Calculations on a (100)-oriented surface of MgZnSe2 in No. 31 (6.1 Å film) with LDA yield a valence band maximum below the vacuum level of 6.06 eV.
Calculations on a freestanding sheet of Li2H6PtO6 in No. 147 (2 layers) with rev-vdW-DF2 yield a valence band maximum below the vacuum level of 4.63 eV.